Relaxed structures from a DFT study of the etch step (*Ge)(*GeH)(*Si)Si(OH) + HF(g) + HF(g) → (*Ge)(*GeH)(*Si)SiF + HF(g) + H2O(g) (HF replacing OH, with a second HF as the proton's relay) on Si0.5Ge0.5(100), with OH on each dimer's Si and H on its Ge, on alternate sides of the row

They can include metastable forms and reference structures, such as a clean host or a free molecule. Learned potentials proposed many of the starting structures, and made any amorphous part.

A slab (F2Ge28H26O4Si28), relaxed in r2SCAN+rVV10 with the first 32 atoms held:
88
Lattice="11.0667 0 0 0 11.0667 0 0 0 27.5" pbc="T T F"
H 3.598 0.842 6.015
H 9.121 0.841 6.005
H 4.704 1.916 6.021
H 10.257 1.954 6.036
H 0.807 3.582 6.037
H 6.372 3.599 6.017
H 1.93 4.685 6.029
H 7.483 4.721 6.046
H 9.133 6.326 6.044
H 3.584 6.371 6
H 4.724 7.489 6.036
H 10.237 7.505 6.044
H 0.831 9.102 6.049
H 6.342 9.119 6.042
H 1.928 10.234 6.017
H 7.467 10.225 6.018
Ge 2.767 0 6.959
Ge 8.3 0 6.959
Si 0 2.767 6.959
Ge 5.533 2.767 6.959
Ge 2.767 5.533 6.959
Si 8.3 5.533 6.959
Si 0 8.3 6.959
Si 5.533 8.3 6.959
Si 1.383 1.383 8.343
Ge 6.917 1.383 8.343
Si 4.15 4.15 8.343
Ge 9.683 4.15 8.343
Si 1.383 6.917 8.343
Si 6.917 6.917 8.343
Ge 4.15 9.683 8.343
Ge 9.683 9.683 8.343
Si 2.723 2.811 9.673
Si 0.047 5.519 9.7
Ge 5.542 5.525 9.724
Ge 2.756 8.276 9.743
Si 8.254 8.306 9.687
Si 5.545 11.05 9.713
Ge -0.001 0.044 9.76
Ge 8.334 2.737 9.788
Ge 4.115 1.388 10.985
Ge 9.66 6.904 10.986
Si 1.368 4.138 11.127
Si 6.939 4.155 11.073
Si 1.397 9.7 11.057
Si 9.715 1.394 11.229
Ge 4.172 6.915 11.216
Ge 6.898 9.668 11.165
Ge 5.54 2.76 12.381
Si 8.291 5.539 12.368
Ge 11.045 8.329 12.367
Si 2.77 11.057 12.356
Si 0.039 2.775 12.562
Ge 2.733 5.5 12.609
Si 5.536 8.303 12.64
Ge 8.327 11.057 12.629
Si 1.451 1.305 13.8
Si 6.997 6.846 13.847
Si 4.08 9.77 13.837
Ge 9.659 4.238 13.86
Ge 1.297 6.996 13.921
Si 9.75 9.606 13.91
Ge 6.822 1.409 13.956
Ge 4.206 4.068 13.951
Ge 3.257 2.159 15.147
Ge 7.809 3.293 15.146
Si 6.092 5.032 15.062
Ge 8.815 7.763 15.139
Ge 2.219 8.927 15.095
Si 0.457 10.635 15.051
Si 4.994 0.421 15.156
Si 10.572 6.035 15.156
O 11.044 0.002 16.577
H 2.806 2.519 16.575
H 8.179 2.997 16.607
H 8.374 8.136 16.564
H 2.536 8.658 16.574
O 5.65 5.447 16.659
O 10.982 5.563 16.686
O 5.353 11.046 16.698
H 4.283 5.852 16.945
H 5.254 10.113 16.931
H 0.789 5.819 16.999
H 0.562 0.577 17.076
H 6.211 6.113 17.077
F 3.44 6.339 17.136
H 4.326 7.725 17.213
F 5.114 8.256 17.23

A slab (F2Ge28H26O4Si28), relaxed in r2SCAN+rVV10 with the first 32 atoms held:
88
Lattice="11.0667 0 0 0 11.0667 0 0 0 27.5" pbc="T T F"
H 3.598 0.842 6.015
H 9.121 0.841 6.005
H 4.704 1.916 6.021
H 10.257 1.954 6.036
H 0.807 3.582 6.037
H 6.372 3.599 6.017
H 1.93 4.685 6.029
H 7.483 4.721 6.046
H 9.133 6.326 6.044
H 3.584 6.371 6
H 4.724 7.489 6.036
H 10.237 7.505 6.044
H 0.831 9.102 6.049
H 6.342 9.119 6.042
H 1.928 10.234 6.017
H 7.467 10.225 6.018
Ge 2.767 0 6.959
Ge 8.3 0 6.959
Si 0 2.767 6.959
Ge 5.533 2.767 6.959
Ge 2.767 5.533 6.959
Si 8.3 5.533 6.959
Si 0 8.3 6.959
Si 5.533 8.3 6.959
Si 1.383 1.383 8.343
Ge 6.917 1.383 8.343
Si 4.15 4.15 8.343
Ge 9.683 4.15 8.343
Si 1.383 6.917 8.343
Si 6.917 6.917 8.343
Ge 4.15 9.683 8.343
Ge 9.683 9.683 8.343
Si 2.724 2.808 9.675
Si 0.049 5.516 9.701
Ge 5.538 5.527 9.721
Ge 2.754 8.276 9.741
Si 8.256 8.307 9.687
Si 5.546 11.053 9.715
Ge 0 0.042 9.761
Ge 8.334 2.737 9.787
Ge 4.116 1.389 10.993
Ge 9.666 6.907 10.984
Si 1.366 4.131 11.13
Si 6.933 4.153 11.066
Si 1.397 9.697 11.06
Si 9.716 1.394 11.227
Ge 4.166 6.914 11.214
Ge 6.907 9.677 11.165
Ge 5.539 2.768 12.388
Si 8.292 5.535 12.35
Ge 11.05 8.327 12.375
Si 2.77 11.053 12.361
Ge 8.335 0.001 12.64
Si 0.038 2.763 12.569
Ge 2.727 5.496 12.609
Si 5.534 8.312 12.622
Si 1.453 1.291 13.814
Ge 9.639 4.226 13.848
Si 6.998 6.856 13.813
Si 4.084 9.763 13.836
Ge 1.292 6.983 13.932
Si 9.767 9.615 13.919
Ge 6.823 1.421 13.964
Ge 4.201 4.075 13.958
Ge 3.258 2.158 15.148
Si 6.075 5.081 15.054
Si 10.536 6.022 15.137
Ge 8.807 7.771 15.116
Ge 2.26 8.885 15.119
Si 0.489 10.606 15.083
Si 4.993 0.414 15.15
Ge 7.785 3.318 15.162
H 8.357 8.121 16.547
H 2.806 2.503 16.579
H 8.177 3.031 16.616
O 5.638 5.603 16.621
H 2.658 8.536 16.565
O 0.004 11.039 16.606
O 10.872 5.469 16.661
O 5.315 10.917 16.656
H 6.139 6.345 16.978
H 0.58 0.558 17.104
H 5.558 0.526 17.312
H 0.28 6.058 17.254
H 5.032 4.719 17.61
F 5.944 1.979 18.229
F 4.633 4.078 18.245
H 5.413 2.774 18.264

A slab (F2Ge28H26O4Si28), relaxed in r2SCAN+rVV10 with the first 32 atoms held:
88
Lattice="11.0667 0 0 0 11.0667 0 0 0 27.5" pbc="T T F"
H 3.598 0.842 6.015
H 9.121 0.841 6.005
H 4.704 1.916 6.021
H 10.257 1.954 6.036
H 0.807 3.582 6.037
H 6.372 3.599 6.017
H 1.93 4.685 6.029
H 7.483 4.721 6.046
H 9.133 6.326 6.044
H 3.584 6.371 6
H 4.724 7.489 6.036
H 10.237 7.505 6.044
H 0.831 9.102 6.049
H 6.342 9.119 6.042
H 1.928 10.234 6.017
H 7.467 10.225 6.018
Ge 2.767 0 6.959
Ge 8.3 0 6.959
Si 0 2.767 6.959
Ge 5.533 2.767 6.959
Ge 2.767 5.533 6.959
Si 8.3 5.533 6.959
Si 0 8.3 6.959
Si 5.533 8.3 6.959
Si 1.383 1.383 8.343
Ge 6.917 1.383 8.343
Si 4.15 4.15 8.343
Ge 9.683 4.15 8.343
Si 1.383 6.917 8.343
Si 6.917 6.917 8.343
Ge 4.15 9.683 8.343
Ge 9.683 9.683 8.343
Si 2.72 2.81 9.673
Si 0.042 5.519 9.702
Ge 5.542 5.528 9.722
Ge 2.756 8.277 9.742
Si 8.256 8.305 9.69
Si 5.548 11.046 9.711
Ge 0.001 0.044 9.76
Ge 8.337 2.737 9.788
Ge 4.112 1.38 10.977
Ge 9.657 6.904 10.996
Si 1.356 4.132 11.127
Si 6.945 4.161 11.067
Si 1.397 9.699 11.058
Si 9.718 1.394 11.23
Ge 4.174 6.919 11.214
Ge 6.906 9.672 11.168
Ge 5.542 2.757 12.353
Si 8.286 5.538 12.383
Ge 11.05 8.33 12.371
Si 2.768 11.056 12.358
Si 0.03 2.77 12.579
Ge 2.722 5.501 12.59
Si 5.542 8.309 12.639
Ge 8.342 11.058 12.639
Si 1.447 1.291 13.813
Si 4.084 9.768 13.834
Ge 6.832 1.433 13.94
Ge 4.2 4.061 13.899
Ge 9.653 4.244 13.884
Si 6.993 6.855 13.861
Ge 1.304 6.994 13.918
Si 9.765 9.601 13.926
Si 5.003 0.433 15.118
Ge 3.261 2.168 15.128
Si 6.022 5.066 15.063
Ge 2.26 8.894 15.118
Si 0.485 10.605 15.079
Ge 7.768 3.334 15.164
Si 10.583 6.046 15.173
Ge 8.818 7.762 15.154
H 2.837 2.538 16.563
H 8.133 3.001 16.621
O 5.395 5.466 16.586
H 8.381 8.141 16.577
H 2.654 8.57 16.565
O 5.358 10.926 16.628
O 11.06 11.043 16.6
O 11.012 5.633 16.711
H 3.924 5.55 16.84
H 0.891 5.61 16.901
H 0.616 0.474 17.136
F 3.008 5.795 17.11
H 5.759 6.21 17.088
H 5.885 0.412 17.21
H 3.833 7.105 17.993
F 4.632 7.518 18.258

A slab (F2Ge28H26O4Si28), relaxed in r2SCAN+rVV10 with the first 32 atoms held:
88
Lattice="11.0667 0 0 0 11.0667 0 0 0 27.5" pbc="T T F"
H 3.598 0.842 6.015
H 9.121 0.841 6.005
H 4.704 1.916 6.021
H 10.257 1.954 6.036
H 0.807 3.582 6.037
H 6.372 3.599 6.017
H 1.93 4.685 6.029
H 7.483 4.721 6.046
H 9.133 6.326 6.044
H 3.584 6.371 6
H 4.724 7.489 6.036
H 10.237 7.505 6.044
H 0.831 9.102 6.049
H 6.342 9.119 6.042
H 1.928 10.234 6.017
H 7.467 10.225 6.018
Ge 2.767 0 6.959
Ge 8.3 0 6.959
Si 0 2.767 6.959
Ge 5.533 2.767 6.959
Ge 2.767 5.533 6.959
Si 8.3 5.533 6.959
Si 0 8.3 6.959
Si 5.533 8.3 6.959
Si 1.383 1.383 8.343
Ge 6.917 1.383 8.343
Si 4.15 4.15 8.343
Ge 9.683 4.15 8.343
Si 1.383 6.917 8.343
Si 6.917 6.917 8.343
Ge 4.15 9.683 8.343
Ge 9.683 9.683 8.343
Si 2.723 2.81 9.674
Si 0.047 5.519 9.7
Ge 5.542 5.525 9.724
Ge 2.756 8.275 9.743
Si 8.254 8.305 9.687
Si 5.545 11.05 9.713
Ge -0.001 0.044 9.76
Ge 8.334 2.737 9.788
Ge 4.115 1.388 10.985
Ge 9.66 6.904 10.986
Si 1.366 4.138 11.127
Si 6.94 4.155 11.074
Si 1.397 9.7 11.057
Si 9.716 1.395 11.229
Ge 4.172 6.914 11.216
Ge 6.899 9.669 11.164
Ge 5.54 2.76 12.382
Si 8.293 5.537 12.369
Ge 11.045 8.331 12.365
Si 2.77 11.057 12.357
Si 0.038 2.775 12.564
Ge 2.733 5.498 12.608
Si 5.537 8.304 12.638
Ge 8.328 11.058 12.63
Si 1.451 1.305 13.8
Si 6.998 6.846 13.845
Si 4.081 9.768 13.837
Ge 9.659 4.238 13.866
Ge 1.296 6.996 13.916
Si 9.751 9.606 13.91
Ge 6.824 1.411 13.957
Ge 4.207 4.068 13.951
Ge 3.259 2.157 15.147
Si 6.088 5.039 15.066
Ge 8.815 7.764 15.139
Ge 2.218 8.927 15.092
Si 0.458 10.635 15.051
Si 4.997 0.419 15.155
Ge 7.805 3.296 15.152
Si 10.574 6.04 15.159
H 2.811 2.511 16.578
H 8.174 2.997 16.612
H 8.374 8.136 16.565
H 2.532 8.659 16.573
O 11.043 11.064 16.577
O 5.635 5.471 16.653
O 10.99 5.592 16.694
O 5.363 11.041 16.695
H 4.243 5.837 16.921
H 5.234 10.113 16.936
H 0.823 5.791 16.972
H 6.155 6.186 17.044
H 0.566 0.561 17.085
F 3.39 6.307 17.099
H 4.276 7.724 17.21
F 5.073 8.239 17.249

A slab (FGe28H23O3Si28), relaxed in r2SCAN+rVV10 with the first 32 atoms held:
83
Lattice="11.0667 0 0 0 11.0667 0 0 0 27.5" pbc="T T F"
H 3.598 0.842 6.015
H 9.121 0.841 6.006
H 4.704 1.916 6.021
H 10.257 1.954 6.036
H 0.807 3.582 6.037
H 6.372 3.599 6.017
H 1.93 4.685 6.029
H 7.483 4.721 6.046
H 9.133 6.326 6.044
H 3.584 6.371 6
H 4.724 7.488 6.036
H 10.237 7.505 6.044
H 0.831 9.102 6.049
H 6.342 9.119 6.042
H 1.928 10.234 6.017
H 7.467 10.225 6.018
Ge 2.767 0 6.959
Ge 8.3 0 6.959
Si 0 2.767 6.959
Ge 5.533 2.767 6.959
Ge 2.767 5.533 6.959
Si 8.3 5.533 6.959
Si 0 8.3 6.959
Si 5.533 8.3 6.959
Si 1.383 1.383 8.343
Ge 6.917 1.383 8.343
Si 4.15 4.15 8.343
Ge 9.683 4.15 8.343
Si 1.383 6.917 8.343
Si 6.917 6.917 8.343
Ge 4.15 9.683 8.343
Ge 9.683 9.683 8.343
Si 2.723 2.809 9.674
Si 0.046 5.517 9.703
Ge 5.538 5.529 9.721
Ge 2.756 8.275 9.742
Si 8.256 8.305 9.688
Si 5.547 11.05 9.715
Ge 0.002 0.041 9.761
Ge 8.334 2.738 9.787
Ge 4.114 1.387 10.988
Ge 9.661 6.904 10.991
Si 1.365 4.133 11.129
Si 6.936 4.159 11.064
Si 1.398 9.696 11.059
Si 9.718 1.395 11.224
Ge 4.167 6.915 11.217
Ge 6.904 9.67 11.166
Ge 5.533 2.776 12.374
Si 8.281 5.541 12.365
Ge 11.052 8.325 12.373
Si 2.771 11.053 12.36
Si 0.038 2.765 12.569
Ge 2.726 5.497 12.608
Si 5.538 8.305 12.633
Ge 8.341 11.059 12.629
Si 1.451 1.29 13.812
Si 6.99 6.852 13.845
Si 4.082 9.76 13.837
Ge 6.831 1.426 13.933
Ge 9.642 4.23 13.852
Ge 1.291 6.982 13.932
Si 9.766 9.609 13.916
Ge 4.207 4.082 13.952
Si 5.003 0.43 15.116
Ge 3.262 2.164 15.134
Si 6.071 5.067 15.09
Si 10.531 6.032 15.143
Ge 8.803 7.779 15.127
Ge 2.255 8.887 15.12
Si 0.485 10.606 15.076
Ge 7.784 3.314 15.152
H 2.829 2.5 16.575
H 8.173 2.984 16.603
F 5.704 5.502 16.6
H 8.376 8.145 16.556
H 2.653 8.542 16.566
O 5.365 10.936 16.632
O -0.001 11.048 16.6
O 10.876 5.473 16.663
H 0.586 0.565 17.089
H 5.884 0.443 17.202
H 0.177 6.102 17.29

A slab (FGe28H23O3Si28), relaxed in r2SCAN+rVV10 with the first 32 atoms held:
83
Lattice="11.0667 0 0 0 11.0667 0 0 0 27.5" pbc="T T F"
H 3.598 0.842 6.015
H 9.121 0.841 6.005
H 4.704 1.916 6.021
H 10.257 1.954 6.036
H 0.807 3.582 6.037
H 6.372 3.599 6.017
H 1.93 4.685 6.029
H 7.483 4.721 6.046
H 9.133 6.326 6.044
H 3.584 6.371 6
H 4.724 7.489 6.036
H 10.237 7.505 6.044
H 0.831 9.102 6.049
H 6.342 9.119 6.042
H 1.928 10.234 6.017
H 7.467 10.225 6.018
Ge 2.767 0 6.959
Ge 8.3 0 6.959
Si 0 2.767 6.959
Ge 5.533 2.767 6.959
Ge 2.767 5.533 6.959
Si 8.3 5.533 6.959
Si 0 8.3 6.959
Si 5.533 8.3 6.959
Si 1.383 1.383 8.343
Ge 6.917 1.383 8.343
Si 4.15 4.15 8.343
Ge 9.683 4.15 8.343
Si 1.383 6.917 8.343
Si 6.917 6.917 8.343
Ge 4.15 9.683 8.343
Ge 9.683 9.683 8.343
Si 2.723 2.809 9.675
Si 0.047 5.516 9.702
Ge 5.538 5.529 9.721
Ge 2.755 8.276 9.741
Si 8.257 8.305 9.688
Si 5.546 11.051 9.715
Ge 0.001 0.042 9.761
Ge 8.334 2.738 9.786
Ge 4.116 1.389 10.99
Ge 9.663 6.904 10.989
Si 1.365 4.132 11.13
Si 6.936 4.157 11.065
Si 1.399 9.697 11.059
Si 9.717 1.396 11.226
Ge 4.165 6.915 11.216
Ge 6.905 9.671 11.164
Ge 5.537 2.772 12.38
Si 8.284 5.539 12.362
Ge 11.054 8.324 12.372
Si 2.772 11.054 12.36
Si 0.037 2.766 12.57
Ge 2.726 5.495 12.609
Si 5.536 8.307 12.629
Ge 8.337 11.063 12.632
Si 1.451 1.291 13.814
Si 6.989 6.85 13.836
Si 4.089 9.768 13.839
Ge 6.829 1.424 13.949
Ge 9.639 4.228 13.855
Ge 1.291 6.981 13.934
Si 9.769 9.612 13.911
Ge 4.211 4.083 13.955
Si 4.983 0.455 15.136
Ge 3.25 2.177 15.142
Si 6.077 5.069 15.091
Si 10.53 6.03 15.143
Ge 8.803 7.78 15.116
Ge 2.26 8.887 15.116
Si 0.488 10.605 15.077
Ge 7.786 3.312 15.164
H 8.371 8.148 16.546
H 2.819 2.507 16.582
H 8.179 2.993 16.612
F 5.716 5.53 16.595
H 2.654 8.544 16.564
O 11.065 11.036 16.602
O 5.269 0.084 16.725
O 10.863 5.48 16.668
H 5.901 10.452 16.915
H 0.572 0.563 17.095
H 0.149 6.113 17.299
